Simulation summary

Q: What does r2SCAN+rVV10 give for F-43m InAs(110) on F-43m CdSe(110)?
A: The work of separation is 1.13 J/m², the shortest distance across is 2.60 Å and the interface dipole is -0.21 eV.

Task: estimate the r2SCAN+rVV10 result for ZrO₂(1̄11) (baddeleyite structure) covered by CuAu(101) (remark: this method failed a lab check: a work of adhesion's change between two substrates).
Answer: work of separation 0.86 J/m², work of adhesion (at most twice the metal's surface energy) 0.86 J/m² and contact angle 113 degrees

Task: estimate the r2SCAN+rVV10 result for tetragonal TaTe₄(100)/rhombohedral InSe(0001).
Answer: shortest distance across 3.57 Å and interface dipole -0.09 eV

Task: estimate the DFT (r2SCAN) result for substitutional S on the Si site at the GaP/Si(001) interface (1.69×10¹⁴ atoms/cm²).
Answer: segregation energy (from the interior of Si) -0.25 eV

Task: estimate the r2SCAN+rVV10 with HSE06 band edges result for a film of tetragonal CuInS₂(101) on tetragonal CuGaSe₂(101), fit 2 (remark: not checked against measurements).
Answer: valence offset (film less substrate) -0.23 eV and conduction offset (film less substrate) -0.40 eV

Task: estimate the DFT (r2SCAN) result for amorphous Hf₀.₄Zr₀.₆O₂/GaAs (remark: a learned potential made the glass; this method failed its lab check).
Answer: insulator density 6.857 g/cm³ and insulator's optical permittivity 4.459

Q: What does r2SCAN+rVV10 give for tetragonal Zr₂Si(001)/monazite NdPO₄(001) (remark: this method failed a lab check: work of separation)?
A: The work of separation is 1.56 J/m².

Q: What does DFT (r2SCAN) give for Mo with Tl in solid solution (400 K)?
A: The free energy of segregation to grain boundaries is -1.397 eV, the segregation energy at the deepest site is -1.609 eV and the volume added per dissolved atom is 5.372 Å³.